Task: estimate the DD-RSH-CAM result for a substitutional Br impurity at the O site in wurtzite BeO.
Answer: nearest-neighbor Br-Be distance (charge state +1) 2.05 angstrom, Br off-site displacement, q = +1 0.05 angstrom, nearest-neighbor Br-Be distance (charge state -1) 2.04 angstrom and Br off-site displacement, q = -1 0.06 angstrom